Computed values

Within r2SCAN meta-GGA, HfZr2Ni3Al3 in Amm2 is found to have an elastic constant (C44) of 85.5 GPa, an elastic constant (C55) of 107 GPa and an elastic constant (C66) of 112 GPa.
Within r2SCAN+rVV10, C12H13N3O in P-1 is found to have an elastic constant (C24) of 0.4 GPa, an elastic constant (C25) of -2.1 GPa, an elastic constant (C26) of -0.9 GPa, an elastic constant (C34) of 3.7 GPa, an elastic constant (C35) of 6.4 GPa and an elastic constant (C36) of 0.4 GPa.
Within r2SCAN meta-GGA, MoCr2Si in Ama2 is found to have an elastic constant (C11) of 427 GPa, an elastic constant (C12) of 93.8 GPa, an elastic constant (C13) of 97.8 GPa, an elastic constant (C22) of 375 GPa, an elastic constant (C23) of 127 GPa and an elastic constant (C33) of 374 GPa.
Within r2SCAN meta-GGA, La5Ag4 in C2/m is found to have an elastic constant (C44) of 20.9 GPa, an elastic constant (C55) of 13.3 GPa, an elastic constant (C66) of 14.0 GPa, an elastic constant (C15) of -1.3 GPa, an elastic constant (C25) of -2.0 GPa and an elastic constant (C35) of -5.0 GPa.
Within r2SCAN meta-GGA, KNbO(P2O7) in P21/c is found to have an elastic constant (C44) of 16.5 GPa, an elastic constant (C55) of 12.2 GPa, an elastic constant (C66) of 33.8 GPa, an elastic constant (C15) of 4.6 GPa, an elastic constant (C25) of -2.3 GPa and an elastic constant (C35) of -8.3 GPa.
Within r2SCAN meta-GGA, La2RhIrGa4 in Amm2 (remark: elastically unstable) is found to have an elastic constant (C11) of 94.7 GPa, an elastic constant (C12) of 106 GPa, an elastic constant (C13) of 67.0 GPa, an elastic constant (C22) of 163 GPa, an elastic constant (C23) of 72.9 GPa and an elastic constant (C33) of 88.0 GPa.
CoBiSb in Pmn21 was studied in r2SCAN meta-GGA, where its elastic constant (C11) equals 122 GPa, its elastic constant (C12) equals 95.5 GPa, its elastic constant (C13) equals 42.1 GPa, its elastic constant (C22) equals 156 GPa, its elastic constant (C23) equals 54.7 GPa and its elastic constant (C33) equals 212 GPa.
ScHf4N5 in I4/m was studied in r2SCAN meta-GGA, where its elastic constant (C16) equals 37.3 GPa.
Within r2SCAN meta-GGA, TmNiB4 in Pbam is found to have an elastic constant (C44) of 115 GPa, an elastic constant (C55) of 125 GPa and an elastic constant (C66) of 216 GPa.
Ce2Rh2Ga in C2/c was studied in r2SCAN meta-GGA, where its elastic constant (C11) equals 120 GPa, its elastic constant (C12) equals 72.0 GPa, its elastic constant (C13) equals 63.0 GPa, its elastic constant (C22) equals 105 GPa, its elastic constant (C23) equals 78.2 GPa and its elastic constant (C33) equals 128 GPa.
Within r2SCAN meta-GGA, Cu3AuZn4 in P4/mmm is found to have an elastic constant (C11) of 175 GPa, an elastic constant (C12) of 96.8 GPa, an elastic constant (C13) of 131 GPa, an elastic constant (C33) of 141 GPa, an elastic constant (C44) of 76.0 GPa and an elastic constant (C66) of 49.6 GPa.
Within r2SCAN meta-GGA, SrSc2Pt2 in I4/mmm is found to have an elastic constant (C11) of 113 GPa, an elastic constant (C12) of 70.6 GPa, an elastic constant (C13) of 67.1 GPa, an elastic constant (C33) of 121 GPa, an elastic constant (C44) of 22.1 GPa and an elastic constant (C66) of 36.1 GPa.